Computed values

Calculations on substitutional V on the Mo site in freestanding monolayer 2H-MoS2 with HSE06 yield a lowest-energy charge state for a mid-gap Fermi level of -1 e, an upper limit of the stable charge-state range of 0.00 e and a most negative stable charge state of -1 e.
Calculations on interstitial Pd inside the layer in free-standing monolayer 2H-WSe2 with r²SCAN+rVV10 yield a lowest-energy charge state for a mid-gap Fermi level of 0.00 e.